Calculated properties

RuIrO4 (Cmmm); PBEsol; DOS within ~0.2 eV of E_F: 0.465 states/eV per atom; isotropic shear modulus μ (Hill approximation): 102.3 GPa; isotropic Young's modulus in the Voigt–Reuss–Hill (VRH) scheme: 275.0 GPa; Voigt-Reuss-Hill Poisson ratio ν_VRH: 0.344; polycrystalline longitudinal sound velocity: 6.740 km/s; polycrystalline shear wave velocity: 3.288 km/s
Li3In(1 1 0) slab (Fm-3m), d_slab = 9.4 Å; PBE (remark: doubtful); DOS within ~0.2 eV of E_F: 0.446 states/eV per atom
4H-Ag; WC; DOS within ~0.2 eV of E_F: 0.274 states/eV per atom; avg. Fermi velocity v_F: 13.50 10⁵ m/s
CoNiSi4 (R-3m), (11-20) surface, 5.7 Å film; PBE (remark: doubtful); DOS within ~0.2 eV of E_F: 0.587 states/eV per atom
TaWMo (Amm2), (010) surface, 6.8 Å film; PBEsol (remark: doubtful); DOS within ~0.2 eV of E_F: 0.963 states/eV per atom
TiZrPTe2 (R3m), 2D sheet, 2-layer-thick film; LDA; DOS within ~0.2 eV of E_F: 0.449 states/eV per atom
HfVSe4 (P2/m); LDA; DOS within ~0.2 eV of E_F: 0.575 states/eV per atom; spin polarization near E_F: 50.20 %; max. atomic spin moment m_s: 0.966 μB
Co, (111) surface slab, around 8 angstroms thick, outermost cobalt swapped out for gold; PW91; DOS within ~0.2 eV of E_F: 0.412 states/eV per atom; spin polarization near E_F: -38.43 %; max. atomic spin moment m_s: 1.701 μB
HfZr2N3(0 1 0) slab (C2/m), d_slab = 4.8 Å; optB88-vdW; DOS within ~0.2 eV of E_F: 0.627 states/eV per atom
TiGeSb(1 0 0) slab (P4/nmm), d_slab = 9.2 Å; PBE; DOS within ~0.2 eV of E_F: 0.733 states/eV per atom
PdPtSbSn (P3m1); PBEsol; DOS within ~0.2 eV of E_F: 0.432 states/eV per atom; avg. Fermi velocity v_F: 7.190 10⁵ m/s
anti-CdI2-type Ti2O; PBE; DOS within ~0.2 eV of E_F: 0.364 states/eV per atom; avg. Fermi velocity v_F: 3.772 10⁵ m/s
ZrTiC2(11-20) slab (R-3m), d_slab = 8.0 Å; PBEsol; DOS within ~0.2 eV of E_F: 0.424 states/eV per atom
Ti2SiGe3 (C2); r²SCAN; DOS within ~0.2 eV of E_F: 0.339 states/eV per atom
W2Ag (Fmmm), (001) surface, 6.9 Å film; PBEsol; DOS within ~0.2 eV of E_F: 0.959 states/eV per atom
NiAuSn8 (C222); LDA; DOS within ~0.2 eV of E_F: 0.381 states/eV per atom; isotropic shear modulus μ (Hill approximation): 26.97 GPa; isotropic Young's modulus in the Voigt–Reuss–Hill (VRH) scheme: 71.72 GPa